Calculated properties

| Compound | Symmetry | System | Method | Remark | Result |
|---|---|---|---|---|---|
| RuCp2 adsorbed on Ru(10-11) | - | - | rev-vdW-DF2 | this method missed its lab check | E_ads (negative if bound) -1.35 eV; formation energy E_f with respect to solid ruthenium and gaseous CH4 and H2 10.62 eV |
| Sr2Pt2Cd | Immm | r2SCAN structure, axes a < b < c | LAK + Boltzmann transport with a constant mean free path | the same calculation in r2SCAN missed its lab check | apparent charge-carrier density from the modulus of the mean Hall constant at 295 K 6.97 ×10²² cm⁻³; Hall mobility at 295 K normalized to a 1 nm mean free path 0.550 cm²/Vs |
| gas-phase dissociative electron attachment e⁻ + InMe2(NiPr2) → InMe(NiPr2)⁻ + CH3 | - | - | ωB97M-V//ωB97X-D3(BJ) | not checked against measurements | thermochemical threshold at 0 K 1.18 eV |
| Rh thermal ALD on Rh(111) (precursor: Rh(C5H4Et)(CO)2, reactant: H2O2) | - | doses: 10 Pa for 2 s then 100 Pa for 10 s, with 5 s purges | a mean-field microkinetic model on optB88-vdW//rev-vdW-DF2 (worse than guessing on published processes) | this model missed its lab check; the model has no sink for the precursor's carbon, so any that stays limits growth | T_min of the ALD window (scan range 50–400 °C) 225 °C |
| diffusion of the O vacancy in bulk rock-salt MgO | - | charge 0 | DFT-PBEsol | not checked against measurements; not relaxed in its magnetic state | barrier to migration 4.25 eV |
| reaction CH3CH2CH3(a) → CH3CH2CH2(a) + H(a) on RhSi(011) in the MnP structure with Si termination (axes b < a < c) | - | - | optB88-vdW//rev-vdW-DF2 | not checked against measurements | reaction energy with each species adsorbed separately -0.30 eV |
| Sn-substituted perovskite SrTiO3 (3 Sn on Ti sites per 8 formula units) | - | one quasi-random cell, stress-free | DFT (LDA) | not checked against measurements | energy of formation from the perovskites, 0.625 SrTiO3 + 0.375 SrSnO3 36.7 meV per formula unit |
| Si0.5Ge0.5(100) slab with one Si-bound OH and one Ge-bound H per dimer, alternating between the two sides of the row | - | O atom (in C2H4O2; bonded to H and C; accepting an H bond from O) of reacted acetic acid (inserted into a surface Ge-Si bond), coverage 0.82 per nm² | HSE06 ΔSCF on r2SCAN+rVV10 geometries | not checked against measurements; one random arrangement of the alloy; other products may be lower | O 1s CLS vs. gaseous AcOH (O site bonded to H and C) -2.57 eV |
| wurtzite AlN co-doped with Mg (16.7% of cation sites) and Ti (16.7% of cation sites) | - | (0001) film at +2% biaxial strain, one quasi-random Al32Mg8Ti8N48 cell, single domain | DFT-r2SCAN | the same calculation in r2SCAN+rVV10 missed its lab check | piezoelectric charge constant d33,f of a clamped film, perpendicular to the film plane 12.74 pm/V |
| amorphous InGaZnO4 | - | O atom (neighbours Ga at 1.85 Å (which has 4 O), Ga at 1.88 Å (5 O), In at 2.27 Å (4 O); 2.61 Å from the defect) at an O vacancy (charge +1; the missing O was bonded to 2 In, 1 Ga and 1 Zn; nearest metals In at 2.0 Å, Zn at 2.2 Å, Ga at 2.3 Å, In at 2.8 Å and Zn at 3.2 Å) | LAK on r2SCAN geometries | a learned potential made the glass; it may ionize in a larger cell; this form is never the stable one in HSE06 | atomic s spin population ρ_s in the PAW sphere 0.008 electrons; p-projected spin density integrated over the atomic PAW sphere 0.033 electrons |
| a-In–Ga–Zn–O with cation ratio In:Ga:Zn = 5:1:6 | - | O atom (bonded to 2 In and 1 Zn at 1.91 to 2.09 Å), defect-free, quenched sample 2 | HSE06 on r2SCAN geometries | such values missed their lab check; a learned potential made the glass | nuclear quadrupole coupling constant C_Q of ¹⁷O 3.89 MHz |
| an isolated pair of neutral Ti and Re atoms | - | lowest electronic state found, relative to the separate atoms | scalar-relativistic Hartree-Fock | not checked against measurements | interatomic potential energy U(r) at r = 0.3 Å 9252.1 eV; interatomic potential energy U(r) at r = 0.35 Å 6181.1 eV; interatomic potential energy U(r) at r = 0.4 Å 4224.5 eV; interatomic potential energy U(r) at r = 0.45 Å 2953.1 eV; interatomic potential energy U(r) at r = 0.5 Å 2117.5 eV; interatomic potential energy U(r) at r = 0.6 Å 1161.0 eV |
| amorphous SiO2 with 4.1 OH per nm² | - | tris(dimethylamino)silane adsorbed on a full inhibitor layer of (dimethylamino)trimethylsilane (bound by SiMe3(NMe2) + H* → SiC3H9* + C2H7N; 2.8 per nm²), less one molecule per cell,, 1.45 nm² cell | ωB97M-V//r2SCAN+rVV10 | not checked against measurements; one patch of a glass that a learned potential made; the slab has a lower form | adsorption energy of the intact molecule, negative when bound -0.81 eV |
| bare GaAs (001) slab with a c(4×4)β surface reconstruction | - | reaction SiH4(g) → SiH3* + H* (dissociative adsorption) at the two atoms of one dimer (bare As and bare As), the dimer is the middle one of its block, 1.28 nm² cell | RPBE//r2SCAN+rVV10 | r2SCAN+rVV10 missed its lab check on barriers | transition-state energy relative to the adsorbed state 1.60 eV; relative energy of the transition state (zero = separated reactants) 1.79 eV; E_a,overall (largest energy increase from any state to a later one) 1.79 eV |
| lone Pb atom on a substrate-free pristine 1H-TaS2 single layer | - | - | r2SCAN+rVV10 on rev-vdW-DF2 geometries | not checked against measurements; noisy, as this method makes the sheet falsely magnetic | penetration barrier through the sheet from the landing site 6.68 eV |
| Mo | Im-3m | solute Mn on the (110) surface, unreconstructed, with the step along [1-11], on the vicinal (5 4 -1) surface with terraces 11.5 Å wide, one Mn per 8.1 Å of step, with Mn in place of a top-layer Mo atom at the step's foot | DFT-PBEsol | converged only to about 0.04 eV | ΔΦ relative to the clean surface -0.01 eV |
| monoclinic HfO2(001) on amorphous SiO2 | - | O vacancy (charge -1; spin moment 1 μB; 0.5 Å into the monoclinic HfO2 from the interface; nearest its centre are Si at 1.8 Å, Hf at 2.0 Å and Hf at 2.4 Å) in a stack | PBEsol on HSE06 geometries | atoms' shifts narrowly missed their lab check; one small model of the interface | initial-state O 1s core-electron binding energy shift (ΔCEBE) induced by the defect on one atom lying 2.8 Å from its centre, the higher in value of 2 classes at that radius -0.33 eV; Si 2p ΔBE due to the defect (initial state, single atom, r = 2.9 Å from the defect centre) -0.58 eV; defect-induced ΔE_B(O 1s) (initial state, one atom 2.9 Å from the defect center, lower of 2 distinct values there) -0.39 eV; initial-state O 1s core-electron binding energy shift (ΔCEBE) induced by the defect on one atom lying 2.9 Å from its centre, the higher in value of 2 classes at that radius -0.29 eV; O 1s ΔBE due to the defect (initial state, single atom, r = 3.0 Å from the defect centre) -0.21 eV; O 1s ΔBE due to the defect (initial state, single atom, r = 3.1 Å from the defect centre) -0.23 eV |
| regular aluminum-oxygen bond near the interface of amorphous Al2O3 on amorphous SiO2 | - | 0.6 Å into the amorphous Al2O3 from interface 1, total charge 0, reaction: Al-O + H2O → Al-OH + H-O | DFT-r2SCAN | one path at one site in one model; the bonds that change differ from those named; an end point may not be fully relaxed; more than one step, with one saddle converged; the path dips below its end; not checked against measurements | barrier height for the reverse reaction 0.22 eV |
| cubic diamond (C) | - | Cd_C | r2SCAN with HSE06 band edges | such peaks were too low in GaN | E_em (radiative h⁺ capture, initial charge -1) 2.62 eV |
| α-Al2O3 | - | N_O–Va_Al complex, charge -3, spin 1/2, about C1 symmetry, nucleus: Al with 6 O at 1.91 to 1.92 Å, part of the defect, 3.71 Å from the atom with the most spin | DD-PBE0 on HSE06 geometries | - | ²⁷Al C_Q 3.91 MHz; net spin within the atom's Voronoi cell 0.000 electrons |
| CCHCHC(ads) → 2 CHC(ads) on NbSi2(10-12) with Si termination | - | - | r2SCAN+rVV10//rev-vdW-DF2 | not checked against measurements | reaction energy with each species adsorbed separately 0.05 eV |
| attack of two HF molecules in water that cleaves the Si–O bond of Si(OH)2F-OSi(OH)3 (a molecular model of SiO2) | - | 3 further explicit waters, etchant at 1 mol/L, its parts already together, associative path | r2SCAN-D4/SMD//B3LYP-D4 | this method missed its lab check; the change with temperature is unreliable | log10 of the per-bond transition state theory rate in s⁻¹ at 80 °C with 1 M preformed etchant complex 6.5 |
| H-passivated Si(110) | - | reaction SiCl2(g) + H* → SiHCl2* (insertion in a surface bond) at a surface Si atom, 1.25 nm² cell | r2SCAN+rVV10 | - | d(Si–Si) at the TS (bond formed) 2.35 angstrom; d(Si–H) at the TS (bond formed) 1.67 angstrom; d(Si–H) at the TS (bond cleaved) 1.86 angstrom; lower bound on the imaginary vibrational wavenumber of the transition state 380 1/cm |
| gas-phase dissociative electron attachment e⁻ + InH2(NEtMe) → InH2 + NEtMe⁻ | - | - | B2GP-PLYP-D3(BJ)//ωB97X-D3(BJ) | not checked against measurements | thermochemical threshold at 0 K 2.18 eV |
| Zn | P63/mmc | mode I cleavage on (0001), cut between atomic planes 2.46 Å apart | DFT-r2SCAN | - | rigid decohesion energy at an opening of 1.4 Å 0.467 J/m²; rigid decohesion energy at an opening of 1.9 Å 0.582 J/m²; rigid decohesion energy at an opening of 2.6 Å 0.672 J/m²; rigid decohesion energy at an opening of 3.6 Å 0.714 J/m²; energy per unit area to pull the two halves far apart without relaxation 0.720 J/m² |
| wurtzite AlN | P63mc | Mo on Al's site, in its lowest form at each charge | DFT-HSE06 | the spin is unsure; not checked against measurements | lowest principal elastic dipole moment at charge 0 (positive sign: defect expands the lattice) 2.0 eV; intermediate eigenvalue of the elastic dipole tensor in charge state 0 (positive for lattice expansion) 9.0 eV; largest principal value of the elastic dipole tensor in charge state 0 (positive for lattice expansion) 11.3 eV |
| HNEt2 adsorbed on bare monoclinic ZrO2(-111) | - | coverage 0.75 per nm², intact | HSE06-D3//r2SCAN+rVV10 | - | adsorption energy E_ads (negative = exothermic) -1.61 eV |
| a-Si4O5N2 | - | one CO molecule, at one cell's bottleneck, in a ring of 7 Si, 1 N and 6 O atoms, centred 2 Å from the nearest atom of the undisturbed glass, closest contact C to N 2.20 Å | rev-vdW-DF2 on r2SCAN+rVV10 geometries | not checked against measurements; a learned potential made the glass; for the intact gas, which may also react with the glass | activation energy for permeation, from the gas phase to the top of the easiest path through the glass 2.57 eV; diffusion barrier (highest point on the lowest-barrier path through the glass, relative to the lowest-energy site) 2.64 eV |
| pair of neutral Si and Se atoms in vacuum | - | lowest electronic state found, relative to the separate atoms | scalar-relativistic MP2 | not checked against measurements | interatomic potential energy U(r) at r = 0.2 Å 9027.5 eV; interatomic potential energy U(r) at r = 0.25 Å 5637.7 eV; interatomic potential energy U(r) at r = 0.3 Å 3662.2 eV; interatomic potential energy U(r) at r = 0.35 Å 2480.1 eV; interatomic potential energy U(r) at r = 0.4 Å 1752.2 eV; interatomic potential energy U(r) at r = 0.45 Å 1285.8 eV |
| PSG with a 1:8 P:Si atomic ratio (modeled as Si32P4O74) | - | one triplet O2 molecule, at one cell's lowest site, centred 2.73 Å from the nearest atom of the undisturbed glass, closest contact O to O 2.78 Å | r2SCAN on r2SCAN+rVV10 geometries | not checked against measurements; the glass is a bond-switching model; the search can miss sites where the gas takes an electron or reacts | binding energy of the dissolved species in the host (free gas as zero, negative if bound) -0.04 eV |
| non-crystalline HfO2 with 6.7 surface OH groups per square nanometer | - | (cyclopentadienyl)tris(dimethylamido)hafnium adsorbed on a full inhibitor layer of hexanethiol (bound by HexSH + OH* → C6H13S* + H2O; 4.2 per nm²), less one molecule per cell,, 1.19 nm² cell | transition-state theory on ωB97M-V//r2SCAN+rVV10 | not checked against measurements; one patch of a glass that a learned potential made; the reference layer relaxed to a lower form; with estimated vibrations | Arrhenius E_a for molecular desorption at 250 °C 0.96 eV; log10(k_des/s⁻¹) for molecular desorption at 150 °C 7.6; log10(k_des/s⁻¹) for molecular desorption at 250 °C 9.8; log10(k_des/s⁻¹) for molecular desorption at 350 °C 11.3 |
| Ag2ScAl | Fm-3m | averaged over orientations, single crystal with fully diffuse surfaces | r2SCAN + a Boltzmann size-effect model | not checked against measurements; its bulk resistivity comes from a calculation that missed its lab check | resistivity of a 5 nm wide square wire at 295 K 46.3 μΩ·cm; resistivity of a 10 nm wide square wire at 295 K 31.5 μΩ·cm; resistivity of a 20 nm wide square wire at 295 K 24.0 μΩ·cm; resistivity of a 50 nm wide square wire at 295 K 19.8 μΩ·cm |